{"formula": "am-Ga2O3", "case": "O atom (neighbours Ga at 1.86 Å (which has 4 O), Ga at 1.87 Å (4 O), Ga at 1.92 Å (4 O); 2.07 Å from the defect) at an O vacancy (charge +2; the missing O was bonded to 3 Ga; nearest metals Ga at 2.1 Å, Ga at 2.2 Å, Ga at 3.0 Å, Ga at 3.1 Å and Ga at 3.3 Å)", "xc": "r2SCAN meta-GGA", "remark": "such values missed their lab check; a learned potential made the glass", "quadrupole coupling C_Q of ¹⁷O [MHz]": 7.24, "field-gradient asymmetry η": 0.23}
{"formula": "gas-phase reaction GeCl(OCH3)3 + CH3OH → Ge(OCH3)4 + HCl", "xc": "CCSD(T)//ωB97X-D3(BJ)", "reaction enthalpy at 298 K [kJ/mol]": 25.7}
{"formula": "tetragonal strontium titanium trioxide", "case": "point defect Ir_{Ti}, net magnetization 2 μB (q = +1), 1 μB (q = 0)", "xc": "DD-r2SCAN", "remark": "the carrier changes its orbital on the way; depends on the cell's size; may include a distortion of the host itself; such barriers missed their lab check, and real ones can be far lower", "Marcus capture barrier (electron capture at charge +1) [eV]": 0.29, "Marcus capture barrier (hole capture at charge 0) [eV]": 0.27}
{"formula": "aluminium nitride (AlN)", "case": "(Hf_{Al} + Ca_{Al}) complex, charge +1, spin 1/2, about C1 symmetry, nucleus: N with 4 Al at 1.85 to 1.90 Å, 2.78 Å from the atom with the most spin", "xc": "HSE06 hybrid DFT", "principal ¹⁴N hyperfine value (smallest in size) [MHz]": 0.35, "principal ¹⁴N hyperfine value (middle in size) [MHz]": 0.37, "principal ¹⁴N hyperfine value (largest in size) [MHz]": 9.59, "core-polarization part of the isotropic ¹⁴N hyperfine coupling [MHz]": -2.91}
{"formula": "alpha-aluminum(III) oxide", "sg": "R-3c", "case": "point defect Ca_{Al}, charge 0, spin 1/2, about C1 symmetry, nucleus: Al with 6 O at 1.80 to 2.03 Å, 1.96 Å from the atom with the most spin", "xc": "HSE06 hybrid DFT", "quadrupole coupling eQVzz/h of ²⁷Al [MHz]": 5.06, "field-gradient asymmetry η": 0.28, "net spin on the atom (in its Voronoi cell) [electrons]": -0.007, "net s spin on the atom (in its PAW sphere) [electrons]": -0.002, "net p spin on the atom (in its PAW sphere) [electrons]": -0.003, "net d spin on the atom (in its PAW sphere) [electrons]": -0.002}
{"formula": "amorphous ternary oxide containing gallium and zinc in a mole ratio of 5 to 1", "case": "O atom (neighbours Ga at 1.82 Å (which has 4 O), Ga at 1.90 Å (4 O), Zn at 2.03 Å (4 O)), undefected host, quenched structure no. 4", "xc": "r2SCAN meta-GGA", "remark": "not checked against measurements; a learned potential made the glass", "initial-state O 1s binding-energy shift (relative to its element's mean in the defect-free film) [eV]": 0.04}
{"formula": "vanadium disilicide (VSi2)", "sg": "P6222", "case": "bound F–vacancy pair, with the vacancy on the V site,, F coordinated by 3 Si, vacancy formation energy included, F referenced to F2 gas and removed V to elemental V", "xc": "r2SCAN meta-GGA", "remark": "not checked against measurements", "solution energy (without zero-point energy) [eV]": 2.01, "solution energy (with zero-point energy) [eV]": 2.03}
{"formula": "I adsorbed on the Al/Ir-terminated (110) surface of IrAl with 7.8 preadsorbed Cl atoms per nm²", "case": "periodic surface cell of 1.02 square nanometres", "xc": "rev-vdW-DF2", "remark": "the layer rearranges into a higher form than its reference, and a lower one may exist", "shortest bond from adsorbate I to surface Ir [Å]": 2.80, "shortest bond from adsorbate I to surface Al [Å]": 3.07}
{"formula": "hydroxylated m-HfO2(-111) termination (per nm²: 2.3 terminal OH, 2.3 μ-OH, 2.3 H2O)", "case": "C atom (bonded to 2 H, O and C) of intact adsorbed EtOH, coverage 0.76 × 10¹⁴ cm⁻²", "xc": "HSE06 ΔSCF on r2SCAN+rVV10 geometries", "remark": "its lab check passed, but had no case like this", "core-level C 1s binding energy (from the vacuum level of the adsorbate-free surface, calibrated to one measured line) [eV]": 292.04}
{"formula": "MgZn3Se4", "sg": "P-43m", "case": "Ti on Zn's site, an ordered alloy", "xc": "r2SCAN with HSE06 band edges", "remark": "less sure for a partly filled d or f shell; the host's gap may be too narrow; this method missed its lab check", "transition level above valence band (+2/+1) [eV]": 0.75, "transition level below conduction band (+2/+1) [eV]": 1.89, "transition level above valence band (+1/0) [eV]": 1.71, "transition level below conduction band (+1/0) [eV]": 0.93}
{"formula": "BaF2 (111) surface", "case": "ligand transfer F* + BCl3 → Cl* + BFCl2, which hands Cl to a top Ba atom (originally bonded to 7 F), in-plane supercell area: 1.48 nm2", "xc": "RPBE//r2SCAN+rVV10", "remark": "not checked against measurements", "energy of the most strongly bound state found (relative to the separated reactants) [eV]": -1.18, "reaction energy (from the most strongly bound state found to the separated products) [eV]": 0.51}
{"formula": "rutile titanium(IV) oxide", "case": "point defect Ir_{Ti}, net magnetization 1 μB (q = 0), 0 μB (q = -1)", "xc": "HISS + one-dimensional multiphonon theory with HSE06 coupling", "remark": "depends on the cell's size; the host also self-traps holes; other routes probably dominate; such values missed their lab check badly, and real capture can be far faster", "direct multiphonon capture cross-section at 300 K (hole capture at charge -1) [cm²]": 4e-22}
{"formula": "α-quartz silicon(IV) oxide", "case": "(H_{i} + V_{O}) complex, net magnetization 0 μB (q = +1), 1 μB (q = 0)", "xc": "HSE06 hybrid DFT", "remark": "one charge is never the lowest (negative U); such values missed their lab check", "relaxation energy (charge +1, from the geometry of charge 0) [eV]": 2.92}
{"formula": "dimolybdenum nitride (Mo2N)", "sg": "I41/amd", "case": "point defect Pd_{i}", "xc": "PBEsol on r2SCAN geometries", "remark": "not checked against measurements; the host's order may not be its lowest; the perfect host can distort, which makes this less sure; a lower, disordered structure isn't counted", "solution energy (against bulk Pd) [eV]": 4.21}
{"formula": "an As dangling bond (backed by one As, one Ga and one In) near the interface of Al2O3 on As-terminated In0.5Ga0.5As(001)", "case": "1.4 Å into the In0.5Ga0.5As from interface 2, the lower As-terminated (001) face of In0.5Ga0.5As against Al2O3, total charge 0, reaction: among the atoms of As-Cl + H2O, a step that breaks As-Cl, Al-O, Al-O and O-H and forms As-O, O-H, O-Al, Al-Cl and Al-O", "xc": "r2SCAN meta-GGA", "remark": "one path at one site in one model; an end point may not be fully relaxed; the path dips below its start; not checked against measurements", "reaction energy (final less initial state) [eV]": 1.36}
{"formula": "ferroelectric lithium metatantalate", "sg": "R3c", "case": "point defect Fe_{Ta}, under the most favourable growth conditions for the dopant, Δμ_Fe = -2.65 eV and Δμ_Ta = -8.51 eV relative to the elemental phases", "xc": "r2SCAN with HSE06 band edges", "remark": "an unsure finite-size correction; not checked against measurements", "formation energy with Fermi level at valence band top (charge +5) [eV]": -2.16}
{"formula": "4H-SiC", "sg": "P63mc", "case": "N on C's site next to interstitial N, in its lowest form at each charge", "xc": "r2SCAN meta-GGA", "remark": "not checked against measurements", "lowest principal value of the elastic dipole (positive if it expands the crystal) (charge 0) [eV]": 3.5, "middle principal value of the elastic dipole (positive if it expands the crystal) (charge 0) [eV]": 5.6, "highest principal value of the elastic dipole (positive if it expands the crystal) (charge 0) [eV]": 30.1}
{"formula": "bare (111)-oriented Rh", "case": "band of the C-C stretch of CH bonded to two C and Rh (mixed with the bend of CH bonded to two C and Rh; the highest in wavenumber of 3 such; 2 modes per cell) at the reacting site after the step RuCp2 → Ru(C5H5)* + C5H5*, slab model with a cell area of 1.0 nm²", "xc": "r2SCAN+rVV10", "remark": "not checked against measurements; the product may have lower forms", "infrared intensity (per cell, field normal to the surface) [km/mol]": 0.0}
{"formula": "Si(100)-(2×1), with one H on each dimer atom", "case": "band of the C-C stretch of CH3 bonded to C (the highest in wavenumber of 3 such; 3 modes per cell) at the reacting site after the step Si-H* + Hf(NEt2)4 → Si-Hf(NEt2)3* + HNEt2, 1.2 nm² cell", "xc": "rev-vdW-DF2", "remark": "the product may have lower forms", "mean length of the stretching bonds [Å]": 1.527}
{"formula": "cubic yttrium sesquioxide", "case": "point defect Fe_{Y}, charge +1, spin 2, on the Y site with 6 O at a mean 2.28 Å, about Ci symmetry, nucleus: Y with 6 O at 2.25 to 2.43 Å, 3.48 Å from the atom with the most spin, mean of 2 alike", "xc": "HSE06 hybrid DFT", "remark": "hardly checked against measurements for such a metal; the isotropic part lacks core polarization", "isotropic ⁸⁹Y hyperfine coupling a [MHz]": -0.96, "axial ⁸⁹Y hyperfine coupling b (A∥ = a + 2b) [MHz]": -0.16}
{"formula": "ruthenium monosilicide (RuSi)", "sg": "Pm-3m", "case": "Ge diffusion by exchange with a vacancy, substitutional on the Si site, paired with a Si vacancy, chemical potentials limited by the elemental phases or spontaneous vacancy formation, competing compounds neglected", "xc": "PBEsol on r2SCAN geometries", "remark": "the same calculation in r2SCAN missed its lab check; diffusion in real samples may be far faster", "activation energy of diffusion with equilibrium vacancies (Ru-rich) [eV]": 1.90, "activation energy of diffusion with equilibrium vacancies (Si-rich) [eV]": 2.82}
{"formula": "Ga(CH3)2F···Al(CH3)2F product complex formed by gas-phase ligand exchange between Ga(CH3)F2 and Al(CH3)3", "case": "calculated as a singlet", "xc": "PW6B95-D3(BJ)//ωB97X-D3(BJ)", "remark": "not checked against measurements", "enthalpy at 298 K relative to the separated reactants [kJ/mol]": -277.7}
{"formula": "cobalt disilicide (CoSi2)", "sg": "Fm-3m", "case": "point defect F_{i}, displacing one Co atom from its lattice site", "xc": "r2SCAN meta-GGA", "relaxation volume (192-site supercell) [Å³]": 11.6, "distance from the defect atom to the nearest Si atom [Å]": 1.87, "Bader charge of the F defect atom [e]": -0.99}
{"formula": "reaction Al(Me-amd)(C2H5)* → Al(C2H5)* + Me-amd* on Al/Cu-terminated η2-CuAl(001) (axes b < c < a)", "case": "Me-amd: N,N'-dimethylacetamidinate", "xc": "optB88-vdW//rev-vdW-DF2", "remark": "this method puts whole depositions too far uphill", "reaction energy (each species adsorbed separately) [eV]": 0.50}